Simulation summary

## the gas-phase reaction Fe(C2Me2)(CO)4 → Fe(C2Me2)(CO)3 + CO, C2Me2: 2-butyne
PBE0-D3(BJ) results
reactant Fe-C distance to the leaving group: 1.798 angstrom
total bond order to the leaving ligand (Wiberg-Mayer analysis): 0.75
reciprocal of the compliance constant of the bond that breaks: 261 N/m
q_Bader(LG), reactant (LG = leaving group): -0.13 e
unrelaxed electronic dissociation energy: 166 kJ mol⁻¹

## gas-phase reaction Fe(CO)4(PH3) → Fe(CO)3(PH3) + CO
PBE0-D3(BJ) results
reactant Fe-C distance to the leaving group: 1.775 angstrom
total bond order to the leaving ligand (Wiberg-Mayer analysis): 0.80
reciprocal of the compliance constant of the bond that breaks: 308 N/m
q_Bader(LG), reactant (LG = leaving group): -0.23 e
unrelaxed electronic dissociation energy: 241 kJ mol⁻¹